Relaxed structures from a DFT study of O on C's site at the C core of the Lomer edge dislocation in SiC (F-43m)

They can include metastable forms and reference structures, such as a clean host or a free molecule. Learned potentials proposed many of the starting structures, and made any amorphous part.

The defect in the dipole's cell (C279OSi280, charge +2), relaxed in r2SCAN:
560
Lattice="15.3561 -15.482 -1.5404 15.3562 15.482 1.5401 0 0 12.3218" pbc="T T T"
Si 15.317 -13.82 -0.001
C 13.916 -12.653 0
C 16.968 -12.724 0
Si 15.747 -9.395 0
Si 18.826 -9.441 0
Si 12.738 -9.318 0
Si 9.728 -9.209 0.001
C 14.277 -8.261 0
C 17.314 -8.299 0
C 20.431 -8.348 0
C 8.185 -8.2 0.001
C 11.268 -8.21 0.001
Si 6.648 -5.161 0
Si 9.724 -5.162 0
Si 12.732 -5.071 0
Si 15.73 -4.979 0.005
Si 18.819 -4.942 0.003
Si 21.972 -4.884 0
Si 25.146 -4.899 -0.007
C 8.186 -4.178 0
C 5.178 -4.06 0
C 11.195 -4.059 0
C 14.162 -3.901 0.001
C 17.221 -3.837 0.009
C 20.34 -3.775 0.007
C 26.759 -3.796 -0.002
C 23.566 -3.71 -0.013
Si 7.034 -1.039 0
Si 9.332 -1.04 0
Si 4.176 -0.677 0
Si 12.185 -0.676 -0.001
Si 1.129 -0.583 0
Si 15.23 -0.578 -0.003
Si 18.327 -0.502 -0.004
Si 28.742 -0.517 -0.001
Si 21.57 -0.366 -0.004
Si 25.554 -0.367 -0.006
C 15.07 -14.907 1.54
Si 14.075 -11.564 1.54
Si 17.122 -11.631 1.54
C 18.759 -10.558 1.54
C 15.664 -10.488 1.54
C 12.677 -10.375 1.54
Si 8.186 -7.183 1.54
Si 11.271 -7.187 1.54
Si 14.287 -7.193 1.54
Si 17.323 -7.191 1.54
Si 20.435 -7.205 1.54
Si 23.55 -7.214 1.539
C 6.64 -6.179 1.54
C 9.733 -6.178 1.54
C 12.777 -6.117 1.54
C 15.79 -6.074 1.541
C 18.869 -6.067 1.541
C 21.994 -6.034 1.539
Si 8.185 -3.174 1.54
Si 5.25 -3.017 1.54
Si 11.12 -3.017 1.54
Si 14.032 -2.82 1.54
Si 26.863 -2.678 1.539
Si 23.651 -2.605 1.522
C 6.77 -2.049 1.54
C 9.601 -2.048 1.54
C 3.93 -1.759 1.54
C 12.441 -1.756 1.54
C 15.457 -1.659 1.543
C 28.538 -1.614 1.54
C 21.829 -1.524 1.519
C 25.34 -1.491 1.539
Si 6.23 1.434 1.54
Si 10.126 1.436 1.54
Si 3.047 1.598 1.54
Si 13.302 1.602 1.538
Si 16.367 1.678 1.529
Si 27.655 1.758 1.538
Si 19.335 1.853 1.479
Si 22.25 2.056 1.529
Si 24.839 2.086 1.53
C 8.185 2.409 1.54
C 4.778 2.657 1.54
C 11.584 2.657 1.54
C 14.74 2.764 1.539
C 17.763 2.86 1.532
C 26.387 3.046 1.54
C 23.526 3.301 1.547
Si 6.62 5.945 1.54
Si 9.751 5.944 1.539
Si 12.899 6.04 1.539
Si 15.973 6.095 1.537
Si 18.989 6.169 1.539
Si 22 6.275 1.542
C 8.187 7.112 1.539
C 11.299 7.127 1.539
C 14.413 7.179 1.539
C 17.451 7.216 1.54
C 20.459 7.271 1.541
Si 18.998 10.41 1.54
Si 12.922 10.529 1.539
Si 16.004 10.492 1.539
C 14.521 11.62 1.54
C 17.568 11.574 1.54
Si 17.09 -2.74 1.551
Si 20.265 -2.675 1.554
C 18.575 -1.55 1.569
C 20.683 3.01 1.572
Si 15.317 -13.82 3.081
C 13.916 -12.654 3.081
C 16.968 -12.724 3.08
Si 15.747 -9.396 3.08
Si 18.826 -9.442 3.08
Si 12.738 -9.318 3.08
Si 9.728 -9.21 3.079
C 14.277 -8.261 3.08
C 17.314 -8.3 3.08
C 20.432 -8.349 3.08
C 8.185 -8.2 3.08
C 11.268 -8.21 3.08
Si 6.649 -5.162 3.081
Si 9.724 -5.162 3.081
Si 12.732 -5.071 3.081
Si 15.729 -4.983 3.08
Si 18.819 -4.951 3.08
Si 21.982 -4.894 3.08
Si 25.155 -4.907 3.08
C 8.187 -4.178 3.08
C 5.178 -4.06 3.081
C 11.195 -4.059 3.081
C 14.163 -3.902 3.08
C 17.22 -3.845 3.08
C 20.35 -3.788 3.08
C 26.765 -3.798 3.08
C 23.581 -3.715 3.08
Si 7.034 -1.04 3.08
Si 9.331 -1.041 3.081
Si 4.177 -0.677 3.08
Si 12.179 -0.676 3.08
Si 1.131 -0.583 3.081
Si 15.204 -0.577 3.08
Si 22.051 -0.635 3.08
Si 18.237 -0.478 3.081
Si 28.75 -0.518 3.08
Si 25.587 -0.372 3.08
C 5.894 0.377 3.08
C 10.468 0.379 3.081
C 2.798 0.515 3.08
C 13.556 0.521 3.08
C 16.619 0.595 3.08
C 27.336 0.667 3.08
O 19.372 0.909 3.081
C 22.744 1.034 3.08
C 24.406 1.068 3.08
Si 8.183 3.576 3.08
Si 4.905 3.761 3.08
Si 11.457 3.762 3.08
Si 14.587 3.859 3.08
Si 17.626 3.952 3.08
Si 20.6 4.112 3.08
Si 26.48 4.1 3.08
Si 23.539 4.281 3.08
C 6.594 4.785 3.08
C 9.775 4.785 3.08
C 12.962 4.923 3.08
C 16.048 5.002 3.08
C 19.045 5.107 3.08
C 22.008 5.261 3.08
C 25.068 5.26 3.08
Si 11.305 8.27 3.079
Si 14.408 8.29 3.08
Si 17.444 8.288 3.08
Si 20.458 8.297 3.08
C 9.754 9.438 3.077
C 12.869 9.404 3.08
C 15.945 9.398 3.08
C 18.953 9.362 3.08
Si 14.647 12.721 3.08
Si 17.694 12.66 3.08
C 16.27 13.811 3.08
C 15.067 -14.907 4.621
Si 14.075 -11.564 4.621
Si 17.123 -11.631 4.621
C 18.759 -10.558 4.621
C 15.664 -10.488 4.621
C 12.678 -10.374 4.621
Si 8.186 -7.185 4.62
Si 11.271 -7.188 4.62
Si 14.287 -7.193 4.62
Si 17.323 -7.191 4.62
Si 20.435 -7.205 4.621
Si 23.55 -7.214 4.622
C 6.64 -6.179 4.621
C 9.732 -6.179 4.621
C 12.777 -6.118 4.62
C 15.79 -6.074 4.62
C 18.869 -6.067 4.62
C 21.994 -6.034 4.621
Si 8.185 -3.175 4.621
Si 5.25 -3.017 4.621
Si 11.12 -3.017 4.621
Si 14.032 -2.82 4.621
Si 17.09 -2.74 4.61
Si 20.265 -2.675 4.607
Si 26.863 -2.678 4.622
Si 23.651 -2.605 4.638
C 6.77 -2.049 4.621
C 9.601 -2.049 4.621
C 3.93 -1.759 4.621
C 12.441 -1.756 4.62
C 15.457 -1.659 4.618
C 18.575 -1.55 4.592
C 28.538 -1.614 4.621
C 21.829 -1.524 4.642
C 25.34 -1.491 4.622
Si 6.23 1.434 4.621
Si 10.126 1.436 4.621
Si 3.047 1.598 4.621
Si 13.302 1.603 4.623
Si 16.367 1.679 4.632
Si 27.655 1.758 4.623
Si 22.25 2.056 4.632
Si 24.839 2.086 4.63
C 8.185 2.409 4.621
C 4.778 2.657 4.621
C 11.584 2.657 4.621
C 14.74 2.764 4.622
C 17.762 2.86 4.628
C 20.683 3.01 4.589
C 26.387 3.046 4.621
C 23.526 3.301 4.614
Si 6.621 5.944 4.621
Si 9.752 5.943 4.621
Si 12.899 6.04 4.622
Si 15.974 6.095 4.623
Si 18.989 6.169 4.622
Si 22 6.275 4.619
C 8.188 7.111 4.621
C 11.3 7.127 4.621
C 14.413 7.179 4.621
C 17.451 7.216 4.621
C 20.459 7.271 4.62
Si 18.998 10.41 4.621
Si 12.926 10.527 4.621
Si 16.006 10.492 4.621
C 14.524 11.62 4.621
C 17.569 11.574 4.621
Si 19.334 1.853 4.682
C 19.739 0.682 6.113
Si 15.316 -13.82 6.161
C 13.916 -12.653 6.161
C 16.968 -12.724 6.161
Si 15.747 -9.395 6.161
Si 18.826 -9.441 6.161
Si 12.739 -9.318 6.161
Si 9.728 -9.212 6.159
C 14.277 -8.261 6.161
C 17.314 -8.299 6.161
C 20.432 -8.348 6.161
C 8.184 -8.204 6.158
C 11.268 -8.211 6.16
Si 6.649 -5.163 6.161
Si 9.723 -5.164 6.161
Si 12.731 -5.072 6.161
Si 15.73 -4.979 6.156
Si 18.819 -4.942 6.158
Si 21.972 -4.884 6.161
Si 25.146 -4.899 6.168
C 8.186 -4.178 6.161
C 5.178 -4.061 6.161
C 11.194 -4.06 6.161
C 14.162 -3.902 6.16
C 17.221 -3.837 6.152
C 20.34 -3.775 6.154
C 26.759 -3.796 6.162
C 23.566 -3.71 6.174
Si 7.034 -1.039 6.161
Si 9.332 -1.04 6.161
Si 4.176 -0.677 6.161
Si 12.185 -0.676 6.162
Si 1.129 -0.583 6.161
Si 15.23 -0.578 6.164
Si 18.327 -0.502 6.165
Si 28.741 -0.517 6.162
Si 21.57 -0.366 6.165
Si 25.554 -0.367 6.167
C 5.894 0.377 6.161
C 10.471 0.378 6.161
C 2.798 0.515 6.161
C 13.566 0.519 6.16
C 16.648 0.586 6.16
C 27.328 0.669 6.161
C 22.73 1.059 6.165
C 24.366 1.061 6.161
Si 8.184 3.576 6.162
Si 4.905 3.761 6.161
Si 11.459 3.762 6.162
Si 14.591 3.858 6.165
Si 17.629 3.944 6.178
Si 20.601 4.095 6.161
Si 26.482 4.1 6.162
Si 23.541 4.279 6.157
C 6.595 4.785 6.161
C 9.775 4.785 6.162
C 12.964 4.923 6.162
C 16.051 5.001 6.165
C 19.049 5.101 6.157
C 22.007 5.254 6.152
C 25.069 5.26 6.157
Si 11.305 8.27 6.163
Si 14.409 8.29 6.163
Si 17.445 8.288 6.162
Si 20.459 8.296 6.161
C 9.754 9.438 6.164
C 12.869 9.404 6.162
C 15.945 9.398 6.161
C 18.954 9.361 6.161
Si 14.647 12.721 6.162
Si 17.694 12.66 6.161
C 16.27 13.811 6.161
C 15.067 -14.907 7.701
Si 14.076 -11.563 7.701
Si 17.123 -11.631 7.701
C 18.759 -10.557 7.701
C 15.665 -10.487 7.701
C 12.679 -10.374 7.701
Si 8.185 -7.189 7.701
Si 11.27 -7.189 7.701
Si 14.287 -7.191 7.7
Si 17.324 -7.187 7.7
Si 20.433 -7.201 7.701
Si 23.545 -7.21 7.702
C 6.64 -6.181 7.701
C 9.731 -6.182 7.701
C 12.776 -6.118 7.701
C 15.79 -6.071 7.698
C 18.867 -6.063 7.699
C 21.988 -6.029 7.701
Si 8.185 -3.174 7.701
Si 5.25 -3.017 7.701
Si 11.119 -3.017 7.701
Si 14.031 -2.819 7.702
Si 17.086 -2.749 7.701
Si 20.249 -2.661 7.7
Si 26.844 -2.67 7.702
Si 23.564 -2.539 7.705
C 6.769 -2.048 7.701
C 9.601 -2.048 7.701
C 3.929 -1.759 7.701
C 12.44 -1.756 7.701
C 15.457 -1.664 7.701
C 18.551 -1.597 7.696
C 28.532 -1.613 7.701
C 21.763 -1.476 7.697
C 25.322 -1.483 7.702
Si 6.23 1.434 7.701
Si 10.13 1.436 7.702
Si 3.047 1.598 7.701
Si 13.313 1.601 7.702
Si 16.398 1.67 7.705
Si 19.422 1.773 7.702
Si 27.654 1.758 7.702
Si 22.256 2.083 7.707
Si 24.837 2.084 7.704
C 8.186 2.409 7.701
C 4.778 2.657 7.701
C 11.589 2.656 7.701
C 14.753 2.76 7.702
C 17.803 2.834 7.7
C 20.698 3.041 7.697
C 26.387 3.045 7.701
C 23.542 3.316 7.7
Si 6.621 5.945 7.702
Si 9.752 5.944 7.702
Si 12.9 6.04 7.703
Si 15.976 6.093 7.705
Si 18.993 6.165 7.702
Si 22 6.268 7.699
C 8.188 7.112 7.702
C 11.3 7.127 7.703
C 14.414 7.179 7.703
C 17.454 7.214 7.701
C 20.461 7.269 7.7
Si 18.998 10.41 7.702
Si 12.922 10.529 7.703
Si 16.005 10.492 7.702
C 14.521 11.62 7.702
C 17.569 11.574 7.701
Si 15.316 -13.82 9.241
C 13.916 -12.653 9.241
C 16.968 -12.724 9.241
Si 15.748 -9.394 9.241
Si 18.826 -9.44 9.241
Si 12.74 -9.317 9.241
Si 9.728 -9.211 9.243
C 14.279 -8.259 9.241
C 17.314 -8.297 9.241
C 20.431 -8.346 9.241
C 8.184 -8.204 9.244
C 11.268 -8.211 9.243
Si 6.648 -5.162 9.241
Si 9.723 -5.164 9.241
Si 12.73 -5.071 9.241
Si 15.727 -4.982 9.241
Si 18.816 -4.942 9.241
Si 21.966 -4.876 9.241
Si 25.131 -4.883 9.241
C 8.186 -4.178 9.241
C 5.178 -4.061 9.241
C 11.193 -4.06 9.241
C 14.16 -3.902 9.241
C 17.212 -3.848 9.241
C 20.335 -3.78 9.241
C 26.752 -3.793 9.241
C 23.547 -3.689 9.241
Si 7.034 -1.039 9.241
Si 9.332 -1.04 9.241
Si 4.176 -0.677 9.241
Si 12.187 -0.676 9.241
Si 1.127 -0.583 9.241
Si 15.234 -0.578 9.241
Si 18.337 -0.507 9.241
Si 28.739 -0.516 9.241
Si 21.546 -0.362 9.241
Si 25.547 -0.365 9.241
C 5.894 0.377 9.241
C 10.472 0.378 9.241
C 2.797 0.515 9.242
C 13.568 0.518 9.241
C 16.654 0.582 9.241
C 19.751 0.675 9.241
C 27.327 0.67 9.241
C 22.725 1.063 9.241
C 24.363 1.064 9.241
Si 8.184 3.577 9.242
Si 4.905 3.762 9.242
Si 11.461 3.761 9.242
Si 14.598 3.854 9.242
Si 17.648 3.926 9.241
Si 20.606 4.101 9.241
Si 26.482 4.1 9.241
Si 23.546 4.285 9.241
C 6.594 4.785 9.242
C 9.776 4.784 9.242
C 12.967 4.921 9.242
C 16.061 4.994 9.241
C 19.052 5.104 9.241
C 22.012 5.261 9.241
C 25.074 5.264 9.241
Si 11.302 8.273 9.243
Si 14.407 8.291 9.242
Si 17.446 8.287 9.242
Si 20.46 8.293 9.241
C 9.748 9.441 9.245
C 12.866 9.406 9.242
C 15.945 9.397 9.242
C 18.955 9.36 9.241
Si 14.641 12.722 9.242
Si 17.692 12.66 9.241
C 16.268 13.811 9.241
C 15.067 -14.907 10.781
Si 14.076 -11.563 10.781
Si 17.123 -11.631 10.781
C 18.759 -10.557 10.781
C 15.664 -10.487 10.781
C 12.678 -10.374 10.781
Si 8.186 -7.185 10.782
Si 11.271 -7.187 10.782
Si 14.287 -7.191 10.783
Si 17.324 -7.187 10.783
Si 20.433 -7.201 10.782
Si 23.545 -7.21 10.781
C 6.64 -6.179 10.782
C 9.732 -6.179 10.782
C 12.776 -6.117 10.782
C 15.79 -6.071 10.784
C 18.867 -6.063 10.783
C 21.988 -6.029 10.781
Si 8.185 -3.175 10.781
Si 5.25 -3.017 10.781
Si 11.119 -3.017 10.781
Si 14.031 -2.819 10.781
Si 17.086 -2.749 10.782
Si 20.249 -2.661 10.782
Si 26.844 -2.67 10.78
Si 23.564 -2.539 10.778
C 6.769 -2.049 10.781
C 9.601 -2.048 10.781
C 3.929 -1.759 10.782
C 12.44 -1.756 10.781
C 15.457 -1.664 10.782
C 18.551 -1.597 10.787
C 28.532 -1.613 10.781
C 21.762 -1.476 10.785
C 25.322 -1.483 10.781
Si 6.23 1.434 10.782
Si 10.13 1.436 10.781
Si 3.047 1.598 10.782
Si 13.313 1.601 10.78
Si 16.398 1.67 10.777
Si 19.422 1.773 10.781
Si 27.654 1.758 10.78
Si 22.256 2.083 10.775
Si 24.837 2.084 10.779
C 8.186 2.409 10.782
C 4.778 2.657 10.782
C 11.589 2.656 10.782
C 14.753 2.76 10.781
C 17.803 2.834 10.782
C 20.698 3.041 10.786
C 26.388 3.045 10.782
C 23.542 3.316 10.783
Si 6.62 5.946 10.782
Si 9.751 5.944 10.781
Si 12.9 6.04 10.78
Si 15.976 6.093 10.778
Si 18.993 6.165 10.781
Si 22 6.269 10.784
C 8.186 7.113 10.782
C 11.299 7.127 10.781
C 14.414 7.179 10.78
C 17.454 7.214 10.782
C 20.461 7.269 10.783
Si 18.997 10.41 10.781
Si 12.917 10.532 10.781
Si 16.003 10.493 10.781
C 14.519 11.621 10.781
C 17.568 11.574 10.781
C 5.894 0.377 12.322
C 10.471 0.378 12.322
C 2.797 0.515 12.322
C 13.566 0.519 12.322
C 16.647 0.586 12.323
C 27.328 0.669 12.322
C 22.73 1.059 12.317
C 24.366 1.061 12.322
Si 8.183 3.577 12.321
Si 4.905 3.762 12.322
Si 11.458 3.762 12.321
Si 14.591 3.857 12.317
Si 17.629 3.944 12.305
Si 20.601 4.095 12.322
Si 26.482 4.101 12.32
Si 23.542 4.279 12.325
C 6.594 4.785 12.322
C 9.775 4.785 12.321
C 12.964 4.922 12.321
C 16.051 5.001 12.318
C 19.049 5.101 12.326
C 22.007 5.254 12.331
C 25.069 5.26 12.326
Si 11.302 8.273 12.319
Si 14.407 8.291 12.32
Si 17.444 8.288 12.321
Si 20.459 8.296 12.321
C 9.748 9.441 12.318
C 12.866 9.405 12.321
C 15.944 9.398 12.321
C 18.953 9.361 12.322
Si 14.641 12.722 12.321
Si 17.692 12.66 12.321
C 16.268 13.811 12.322
C 19.738 0.682 12.37
